Cu3Au-type TiIr3 by hybrid DFT (HSE06) -> average DOS within approximately ±0.4 eV of the Fermi level 0.523 states/eV per atom
Sc5Sb3S (space group P-31m) by optB88-vdW -> average DOS within approximately ±0.4 eV of the Fermi level 0.743 states/eV per atom
Ti2GaC MAX phase (space group P63/mmc), Mg substituting for Ti, 1 in 16 by r²SCAN+SOC -> average DOS within approximately ±0.4 eV of the Fermi level 0.391 states/eV per atom
CrAg7 (space group Fm-3m), neutral Ag vacancy (next to 10 Ag and 2 Cr), 32-atom cell by HSEsol -> average DOS within approximately ±0.4 eV of the Fermi level 0.251 states/eV per atom, spin polarisation in the vicinity of the Fermi level -6.66 %, total spin magnetic moment of the cell 18.89 Bohr magnetons, largest single-site spin moment (m_max) 4.296 Bohr magnetons
MgV2O4 (space group I41/amd), Mn substituting for Mg (Mn_Mg), 1 in every 4 substituted by r²SCAN+rVV10 (remark: not the ground state) -> average DOS within approximately ±0.4 eV of the Fermi level 0.436 states/eV per atom, spin polarisation in the vicinity of the Fermi level 99.53 %, total spin magnetic moment of the cell 21 Bohr magnetons, largest single-site spin moment (m_max) 4.144 Bohr magnetons
Hf12Zn11CoN4 (space group R3m) by hybrid DFT (HSE06) (remark: doubtful: the average over energy may be far from the value at the Fermi level itself, and can even change the other way) -> average DOS within approximately ±0.4 eV of the Fermi level 0.444 states/eV per atom
Hf2V3Pt (space group R-3m), neutral Pt-on-Hf antisite, 24-atom cell by r²SCAN+rVV10+SOC -> average DOS within approximately ±0.4 eV of the Fermi level 0.978 states/eV per atom
Fe3S8 (space group R-3) by DFT-PBEsol -> average DOS within approximately ±0.4 eV of the Fermi level 0.469 states/eV per atom, spin polarisation in the vicinity of the Fermi level -14.61 %, largest single-site spin moment (m_max) 0.417 Bohr magnetons
TiMo3Se8 (space group Pmm2) by DFT (LDA) -> average DOS within approximately ±0.4 eV of the Fermi level 0.377 states/eV per atom
Hf2Ti4In2C (space group I4/mmm) by DFT-PBEsol -> average DOS within approximately ±0.4 eV of the Fermi level 1.028 states/eV per atom
Nb5Si3 (space group P63/mcm), Bi substituting for Si (Bi_Si), 8.33% Bi substitution by DFT-PBEsol (remark: doubtful: the average over energy may be far from the value at the Fermi level itself, and can even change the other way) -> average DOS within approximately ±0.4 eV of the Fermi level 0.624 states/eV per atom
Li8Rh4AlGa3 (space group P-43m), Cd substituting for Ga (Cd_Ga), 1 in every 6 substituted by MS-PBEl -> average DOS within approximately ±0.4 eV of the Fermi level 0.320 states/eV per atom
SrRu2SiP (space group I4mm), Co substituting for Ru (Co_Ru), 1 in every 10 substituted by DFT (r2SCAN) -> average DOS within approximately ±0.4 eV of the Fermi level 0.393 states/eV per atom
Co2NiCu5 (space group Pmm2), neutral Cu-on-Ni antisite, 32-atom cell by DFT (r2SCAN) -> average DOS within approximately ±0.4 eV of the Fermi level 0.563 states/eV per atom, spin polarisation in the vicinity of the Fermi level -35.78 %, total spin magnetic moment of the cell 14.52 Bohr magnetons, largest single-site spin moment (m_max) 1.918 Bohr magnetons
Zn3Sb2 (space group P-1), Te substituting for Sb (Te_Sb) (site 2 of 2), 1 in every 12 substituted by DFT-PBEsol -> average DOS within approximately ±0.4 eV of the Fermi level 0.166 states/eV per atom
AgAu2InSb2 (space group P-4m2), neutral Au vacancy defect (Vac_Au), periodic cell with 24 atoms by DFT-PBEsol -> average DOS within approximately ±0.4 eV of the Fermi level 0.393 states/eV per atom
MgRh4Zn2In (space group P4/mmm), neutral Mg vacancy defect (Vac_Mg), periodic cell with 32 atoms by BEEF-vdW (remark: doubtful) -> average DOS within approximately ±0.4 eV of the Fermi level 0.742 states/eV per atom
CaY2Al9 (space group R-3m), neutral Y-on-Al antisite (site 2 of 3), 48-atom cell by DFT (r2SCAN) -> average DOS within approximately ±0.4 eV of the Fermi level 0.428 states/eV per atom
Hf2TaS3Se3, ultrathin sheet by v2-sregTM -> average DOS within approximately ±0.4 eV of the Fermi level 0.371 states/eV per atom
HfCuZn (space group P31m) by r²SCAN+SOC -> average DOS within approximately ±0.4 eV of the Fermi level 0.560 states/eV per atom
Ca2Al3Si4 (space group P21), neutral Si self-interstitial (Si_i), periodic cell with 36 atoms by r²SCAN+D4 -> average DOS within approximately ±0.4 eV of the Fermi level 0.356 states/eV per atom
BaSr3Pd (space group Pm-3m), K substituting for Ba, 1 in 8 by hybrid DFT (HSE06) -> average DOS within approximately ±0.4 eV of the Fermi level 0.723 states/eV per atom
SrMg2Rh (space group R3m), Cd substituting for Mg (site 1 of 2), 1 in 16 by DFT-PBEsol -> average DOS within approximately ±0.4 eV of the Fermi level 0.493 states/eV per atom
Ti2NAs (space group P63/mmc), neutral Ti vacancy defect (Vac_Ti), periodic cell with 32 atoms by DFT-PBEsol -> average DOS within approximately ±0.4 eV of the Fermi level 0.480 states/eV per atom